With DFT (r2SCAN), we obtain for Li4Pb2Si3O12 [R-3c] a density ρ of 4.69 g/cm³, a decomposition energy (negative if stable) of 122 meV atom⁻¹ and a cohesive energy of 5.01 eV/atom.
With r²SCAN+rVV10, we obtain for Na2InAlTe4 [I-4] a density ρ of 4.14 g/cm³, a decomposition energy (negative if stable) of 15 meV atom⁻¹ and a cohesive energy of 3.09 eV/atom.
With DFT (r2SCAN), we obtain for YPd [Cmcm] a density ρ of 7.27 g/cm³, a decomposition energy (negative if stable) of -62 meV atom⁻¹, a cohesive energy of 5.03 eV/atom and a N(E_F) of 0.65 per eV per atom.
Calculations on SrPb2I6 [P-31m] with r²SCAN+rVV10 yield a density ρ of 5.37 g/cm³ and a decomposition energy (negative if stable) of 4 meV atom⁻¹.
With DFT (r2SCAN), we obtain for Mg3Al2C2 [R-3m] a density ρ of 2.35 g/cm³, a cohesive energy of 3.98 eV/atom and a N(E_F) of 0.154 per eV per atom.
With DFT (r2SCAN), we obtain for LiNi2Al4 [I41/amd] a density ρ of 4.08 g/cm³, a decomposition energy (negative if stable) of 22 meV atom⁻¹, a cohesive energy of 4.10 eV/atom and a N(E_F) of 0.35 per eV per atom.
Calculations on SrLaON [I41md] with r²SCAN+rVV10 yield a density ρ of 5.94 g/cm³, a decomposition energy (negative if stable) of 42 meV atom⁻¹ and a cohesive energy of 5.73 eV/atom.
With r²SCAN+rVV10, we obtain for ZrCl4 [C2/m] a density ρ of 3.01 g/cm³, a decomposition energy (negative if stable) of 16 meV atom⁻¹ and a cohesive energy of 4.39 eV/atom. Measurements on ZrCl4 (P2/c) find a cohesive energy of 4.28 eV per atom (heats of formation). Measurements on ZrCl4 (monoclinic, P2/c) find a density of 2.8 g/cm³.
Calculations on BiSI [Pmmn] with r²SCAN+rVV10 yield a density ρ of 5.77 g/cm³, a decomposition energy (negative if stable) of 48 meV atom⁻¹ and a cohesive energy of 2.81 eV/atom. In the lab, BiSI (paraelectric phase I, Pnma) shows a density of 6.75 g/cm³ (X-ray density).
With DFT (r2SCAN), we obtain for Ca3Ga2N4 [C2/c] a density ρ of 4.27 g/cm³, a decomposition energy (negative if stable) of -36 meV atom⁻¹ and a cohesive energy of 4.39 eV/atom. As measured, Ca3Ga2N4 (C2/c) has a density of 4.211 g/cm³ (α, monoclinic, X-ray density).
With optB88-vdW, we obtain for LiMgRh [P-6m2] a density ρ of 5.05 g/cm³ and a N(E_F) of 0.70 per eV per atom.
Calculations on Na3AlF6 [Pa-3] (no spin) with r²SCAN+rVV10 yield a density ρ of 2.57 g/cm³ and a cohesive energy of 4.60 eV/atom. Experiment gives Na3AlF6 (cryolite, P21/c) a density of 2.97 g/cm³ (298 K).
With r²SCAN+rVV10, we obtain for KCuI2 [I4/mcm] a density ρ of 4.80 g/cm³, a decomposition energy (negative if stable) of 58 meV atom⁻¹ and a cohesive energy of 2.88 eV/atom.
Calculations on LaRuB4 [Cmmm] with DFT (r2SCAN) yield a density ρ of 7.03 g/cm³, a decomposition energy (negative if stable) of 96 meV atom⁻¹, a cohesive energy of 6.35 eV/atom and a N(E_F) of 0.13 per eV per atom.
Calculations on SnP2S6 [Fdd2] with r²SCAN+rVV10 yield a density ρ of 2.68 g/cm³, a decomposition energy (negative if stable) of 30 meV atom⁻¹ and a cohesive energy of 3.57 eV/atom.
With DFT (r2SCAN), we obtain for CoHg2 [P4/mmm] a density ρ of 12.66 g/cm³, a cohesive energy of 1.62 eV/atom and a N(E_F) of 0.372 per eV per atom.